First-principles data

Calculations on hexagonal calcium manganese nitride (CaMnN2) (P63/mmc) (ferromagnetic (0001) sheets with alternating magnetization) with rSCAN yield a largest spin moment on one atom of 3.037 μB.
Calculations on tetragonal ordered SrSn0.5Ge0.5F4 (P4mm) (lattice fixed to that of Ba2SnGeF8) with rVV10 yield a calculated smallest direct gap of 3.828 eV.